Computed values

LAK predicts that NaCuAl2O4 (R-3m, no. 166) (m/n superlattice, m = 1, n = 1) has a mean atomic volume of 9 Å^3/atom.